Computed values

crystal & space group & system & functional & remark & result \\
\hline
yttrium tetraboride & P4/mbm & Lu$_\text{Y}$, site fraction 1/8 & PBEsol & - & density of states within about 0.4 eV of the Fermi energy 0.115 states/eV per atom \\
AuY$_8$Ge$_5$ & I$\bar{4}$ & neutral Vac$_\text{Y}$ (next to 3 Ge), 28-atom host supercell & r2SCAN+SOC & - & density of states within about 0.4 eV of the Fermi energy 0.469 states/eV per atom \\
Sc2AsSb & P63/mmc & Sn substituting for Sb, 1 in 8 & BEEF-vdW & - & density of states within about 0.4 eV of the Fermi energy 0.321 states/eV per atom \\
BiCa$_2$As & P4/mmm & Pb$_\text{Bi}$, site fraction 1/8 & r2SCAN & - & density of states within about 0.4 eV of the Fermi energy 0.392 states/eV per atom \\
Ga$_3$Ti$_5$ & C2/c & - & r2SCAN & - & density of states within about 0.4 eV of the Fermi energy 0.695 states/eV per atom; spin polarization P close to the Fermi level -2.87 %; largest on-site spin moment 0.710 Bohr magnetons \\
V6CoRh & Pm-3 & - & MS0 & - & density of states within about 0.4 eV of the Fermi energy 0.871 states/eV per atom \\
Sr2CuO2ClBr & I4mm & La substituting for Sr (site 1 of 2), 1 in 10 & HSE06 & - & density of states within about 0.4 eV of the Fermi energy 0.079 states/eV per atom \\
La2Pd2In & P4/mbm & neutral Pd-on-In antisite, 30-atom cell & PBEsol & - & density of states within about 0.4 eV of the Fermi energy 0.631 states/eV per atom \\
CrHf$_4$N$_3$ & P6$_3$/mmc & Ti$_\text{Hf}$ (3-fold site), 4.17% Ti doping & PBEsol & - & density of states within about 0.4 eV of the Fermi energy 0.464 states/eV per atom; spin polarization P close to the Fermi level 3.32 %; net spin magnetic moment per cell 7.578 Bohr magnetons; largest on-site spin moment 2.475 Bohr magnetons \\
Ti2TaMo3 & P3m1 & - & HSE06 & - & density of states within about 0.4 eV of the Fermi energy 0.757 states/eV per atom \\
AlAu$_3$Pd$_4$ & I4/mmm & neutral Vac$_\text{Pd}$, 32-atom host supercell & PBEsol & - & density of states within about 0.4 eV of the Fermi energy 0.350 states/eV per atom \\
Ru$_2$Ca$_2$O$_7$ & Fd$\bar{3}$m & Os$_\text{Ru}$, site fraction 1/8 & PBEsol & doubtful: the cells may be in different spin or electronic states, so their differences needn't come from the stated change & density of states within about 0.4 eV of the Fermi energy 0.581 states/eV per atom \\